## TaSi2 [P6222, no. 180], Nb in solid solution, rich limits from the elemental reference phases or the onset of spontaneous vacancy formation, neglecting secondary compound phases
r2SCAN results
remark: not checked against measurements
Ta-rich equilibrium activation enthalpy of interstitial diffusion, with its most stable site as the zero of energy: 6.68 eV
Si-rich equilibrium activation enthalpy of interstitial diffusion, with its most stable site as the zero of energy: 8.05 eV

## TaN [P-62m, no. 189], Sn in solid solution, rich limits from the elemental reference phases or the onset of spontaneous vacancy formation, neglecting secondary compound phases
PBEsol on r2SCAN geometries results
remark: not checked against measurements; may not be converged with the cell's size; this route is in doubt
Ta-rich equilibrium activation enthalpy of interstitial diffusion, with its most stable site as the zero of energy: 10.53 eV
N-rich equilibrium activation enthalpy of interstitial diffusion, with its most stable site as the zero of energy: 13.22 eV